First-principles data

In2PAs (space group P-4m2, tetragonal)
functional: PET-OMAD-S (machine-learned potential)
elastic modulus C44: 36.99 GPa
isotropic Poisson ratio (VRH): 0.295
empirically estimated Vickers hardness: 4.175 GPa
longitudinal sound velocity v_l (polycrystalline): 4.276 km/s
speed of sound (shear waves, polycrystal): 2.306 km/s
Debye temperature (elastic): 256.1 K

AgLaYAl (space group F-43m, cubic)
functional: HISS
elastic modulus C44: 38.77 GPa
isotropic Poisson ratio (VRH): 0.279
longitudinal sound velocity v_l (polycrystalline): 4.222 km/s
speed of sound (shear waves, polycrystal): 2.336 km/s
Debye temperature (elastic): 259.5 K

Al5P3Sb2 (space group R3m)
functional: DFT (PBEsol)
elastic modulus C44: 31.04 GPa
isotropic Poisson ratio (VRH): 0.275
empirically estimated Vickers hardness: 5.546 GPa
longitudinal sound velocity v_l (polycrystalline): 5.988 km/s
speed of sound (shear waves, polycrystal): 3.334 km/s
Debye temperature (elastic): 384.9 K

Cu2AgAl3 (space group P4/mmm, tetragonal)
functional: EAM (force field)
remark: doubtful: it relaxed to a cell whose proportions differ from the given one's by over 8%
elastic modulus C44: 43.49 GPa
isotropic Poisson ratio (VRH): 0.355
longitudinal sound velocity v_l (polycrystalline): 5.166 km/s
speed of sound (shear waves, polycrystal): 2.447 km/s
Debye temperature (elastic): 329.7 K

NbNi6Sn (space group P4/mmm)
functional: PET-OMat-S (machine-learned potential)
elastic modulus C44: 96.20 GPa
isotropic Poisson ratio (VRH): 0.311
longitudinal sound velocity v_l (polycrystalline): 5.578 km/s
speed of sound (shear waves, polycrystal): 2.923 km/s
Debye temperature (elastic): 417.4 K

K5NCl2 (space group R-3m, rhombohedral)
functional: PET-MAD-S 1.6 (machine-learned potential)
elastic modulus C44: 10.60 GPa
isotropic Poisson ratio (VRH): 0.302
longitudinal sound velocity v_l (polycrystalline): 3.645 km/s
speed of sound (shear waves, polycrystal): 1.940 km/s
Debye temperature (elastic): 206.5 K

Mg2Ga2S2Se3 (space group P-3m1, trigonal)
functional: PET-OMat-S+D3(BJ) (machine-learned potential)
elastic modulus C44: 13.17 GPa
isotropic Poisson ratio (VRH): 0.268

Zr2N2O (space group I4/mmm, tetragonal)
functional: PET-MAD-S 1.6 (machine-learned potential)
elastic modulus C44: 18.20 GPa
isotropic Poisson ratio (VRH): 0.375
longitudinal sound velocity v_l (polycrystalline): 6.772 km/s
speed of sound (shear waves, polycrystal): 3.029 km/s
Debye temperature (elastic): 389.5 K